Calculated properties

Task: estimate the LAK ΔSCF on r2SCAN geometries result for an O atom (neighbours Ga at 1.81 Å (which has 4 O), In at 2.13 Å (6 O), In at 2.20 Å (5 O), In at 2.63 Å (5 O); 2.5 Å from the defect) at an O vacancy (charge 0; the missing O was bonded to 2 In and 1 Ga; nearest metals Ga at 1.5 Å, In at 1.8 Å, In at 2.4 Å, Zn at 3.2 Å and Zn at 3.2 Å) in a-InGaZnO4 (cooling rate 3 K/ps) (remark: not checked against measurements; a learned potential made the glass).
Answer: O 1s core-level binding energy shift relative to the O average in the defect-free film 0.14 eV

Q: What does HSE06 ΔSCF on r2SCAN geometries give for the Ge_Si–Ga_Si pair in α-quartz SiO2 (charge -1, atom: O with 1 Ge at 1.70 Å and 1 Ga at 1.83 Å, 1.7 Å from the defect) (remark: such values missed their lab check)?
A: The O 1s core-level shift relative to the perfect crystal is -2.29 eV.

Q: What does LAK ΔSCF on r2SCAN geometries give for an O atom (of a hydroxyl; neighbours Zn at 2.02 Å (which has 4 O), In at 2.16 Å (5 O), In at 2.34 Å (6 O); H at 1.010 Å; 1.01 Å from the defect) at interstitial H (charge +1; as a hydroxyl; nearest metals Zn at 2.4 Å, Zn at 2.6 Å, Zn at 2.6 Å, In at 2.7 Å and In at 2.8 Å) in amorphous InZnO_x (In/Zn = 1/2) (remark: a learned potential made the glass; without the cell's charged background, about 0.2 eV higher per unit of positive charge)?
A: The O 1s core-level binding energy shift relative to the O average in the defect-free film is 1.63 eV.

Q: What does r2SCAN ΔSCF give for an Al_Hf center in monoclinic HfO2 (space group P2_1/c) (charge -1, atom: O with 3 Hf at 2.05 to 2.10 Å, 2.8 Å from the defect) (remark: such values missed their lab check)?
A: The O 1s BE shift referenced to the same crystallographic site in the pristine host is -0.87 eV, the O 1s core-level shift with respect to the site-averaged pristine bulk value is -0.63 eV, the O 1s initial-state CLS vs. the equivalent site in defect-free bulk is -0.90 eV and the ΔEB(O 1s) due to final-state effects (vs. the same site in the pristine host) is 0.03 eV.

Task: estimate the HSE06 ΔSCF result for an O atom (bonded to 2 Si at 1.61 Å with an angle of 152°; 2.2 Å from the defect's centre; 2.2 Å into the amorphous SiO2 from the interface) at an O vacancy (charge 0; 0.2 Å into the amorphous SiO2 from the interface) in a stack of SiO2 layer on the (110) surface of silicon (remark: atoms' shifts narrowly missed their lab check; one small model of the interface).
Answer: O 1s core-level shift with respect to the mean binding energy in the interior of a-SiO2 without the defect -0.35 eV